Computed values

TASK on r²SCAN+rVV10 geometries run on Nb-doped 2H-MoTe2 (P63/mmc, 12.5% of Mo sites substituted, 1.6×10²¹ cm⁻³), bulk layered compound, periodic impurities in the neutral charge state, lattice vectors from r2SCAN+rVV10 before doping, SOC off (remark: not checked against measurements) finished: spin splitting of the valence band edge (minority minus majority) = 0.067 eV
HSE06 on r²SCAN geometries run on Ge-doped AlSb (F-43m, 6.25% of Al sites substituted, 1.1×10²¹ cm⁻³), periodically repeated neutral impurity, at the pure host's r2SCAN+rVV10 lattice constants, SOC not included (remark: not checked against measurements; unreliable, as the coarse k-mesh may polarize the carriers falsely; its carriers are neither clearly free nor bound) finished: spin splitting of the valence band edge (minority minus majority) = 0.013 eV